Computed values

MACE-MPA-0+D3(BJ) (machine-learned potential) run on MoSeTe, sheet, parallel bilayer, Te-on-Se stacking finished: interlayer binding energy of the bilayer = 0.333 J m-2
r2SCAN+D3(BJ) run on ordered In0.5Ga0.5Se0.5Te0.5, sheet, bilayer, 180° twist, Te on top of Se finished: interlayer binding energy of the bilayer = 0.152 J m-2
r2SCAN+rVV10 run on Ge2S5SbSc, sheet, two monolayers stacked with a 180° twist, sulfur above deeper-lying sulfur finished: interlayer binding energy of the bilayer = 0.282 J m-2
PBE+D3(BJ) run on Sb2SeTe2, sheet, two layers, turned 180°, Se over Te finished: interlayer binding energy of the bilayer = 0.235 J m-2